Computed values

When an interface-adjacent O vacancy for o-Hf0.5Zr0.5O2(100) on a-Al2O3 (0.7 Å into the a-Al2O3 from interface 1) is calculated with DFT-HSE06 (remark: one site in one model; shallow levels aren't counted; a lower structure may be missing), the stable charge state with the Fermi level at the VBM of orthorhombic Hf0.5Zr0.5O2 is 2 e and the q_stable at E_F = E_CBM of orthorhombic Hf0.5Zr0.5O2 is 0.00 e.